Calculated properties

| compound | space group | system | functional | remark | result |
|---|---|---|---|---|---|
| InGaZnO<sub>4</sub> in the amorphous phase | - | hydroxyl's O at interstitial H (charge -1; with two electrons trapped on metals) | r2SCAN ΔSCF | a learned potential made the glass; without the cell's charged background, about 0.2 eV higher per unit of positive charge; some sites may ionize in a larger cell; some sites aren't minima in HSE06; most sites include a lasting rearrangement of the glass; most sites are probably less stable than at charge +1 | O 1s core-level shift (CLS) from the mean O 1s binding energy of the defect-free film, averaged over the 3 sites with 1 Ga and 2 Zn nearest neighbours 1.29 eV; O 1s core-level shift (CLS) from the mean O 1s binding energy of the defect-free film, averaged over the 5 sites with 2 In and 1 Zn nearest neighbours 0.84 eV; O 1s core-level shift (CLS) from the mean O 1s binding energy of the defect-free film, averaged over the 11 sites with 1 In and 1 Ga nearest neighbours 1.21 eV; ΔE<sub>B</sub>(O 1s) relative to the O average in the defect-free film (mean of the 5 sites coordinated to 1 In, 1 Ga and 1 Zn) 1.15 eV; O 1s core-level shift (CLS) from the mean O 1s binding energy of the defect-free film, averaged over the 3 sites with 1 In and 1 Zn nearest neighbours 0.56 eV; O 1s core-level shift (CLS) from the mean O 1s binding energy of the defect-free film, averaged over the 14 sites with 1 In and 2 Zn nearest neighbours 1.15 eV |
| HfSiO<sub>4</sub> | I4<sub>1</sub>/amd | silicon-on-hafnium antisite, q = -2 | r2SCAN | - | Si Bader charge (one atom, 0.0 Å from the defect center) 1.73 e; O Bader charge (mean of 2 atoms, 1.9 Å from defect centre) -1.58 e; O Bader charge (one atom, 2.1 Å from the defect center) -1.53 e; O Bader charge (one atom, 2.4 Å from the defect center) -1.49 e; O Bader charge (one atom, 2.5 Å from the defect center) -1.47 e; O Bader charge (mean of 2 atoms, 2.6 Å from defect centre) -1.48 e |
| neutral Ca atom interacting with a neutral Xe atom in vacuum | - | lowest unrestricted SCF solution located | scalar-relativistic r2SCAN | - | ⟨S²⟩(R = 0.6 Å) 0.00; ⟨S²⟩(R = 0.7 Å) 0.00; ⟨S²⟩(R = 0.8 Å) 0.00; ⟨S²⟩(R = 0.9 Å) 0.00; ⟨S²⟩(R = 1 Å) 0.00; ⟨S²⟩(R = 1.1 Å) 6.01 |
| amorphous indium gallium oxide with an atomic In:Ga ratio of 1:5 | - | Ga atom (bonded to 5 O at 1.81 to 2.09 Å), no defects, quench #2 | HSE06 on r2SCAN geometries | such values missed their lab check; a learned potential made the glass | ⁷¹Ga NMR quadrupolar coupling parameter C_Q -26.2 MHz |